First-principles data

## trigonal Gd2Pd6In (P-3m1)
PBEsol results
remark: without LO-TO splitting
ω_max(Γ): 260 cm-1

## MoO2 (R3m)
DD-r2SCANH results
calculated energy band gap: 1.16 eV

## Cd4MnPd5 (P4/mmm)
r2SCAN results
remark: not the ground state
calculated energy band gap: 0.00 eV

## trigonal Ni7PtSn8 (P-3m1)
HSE06 results
heat of formation: -0.33 eV atom⁻¹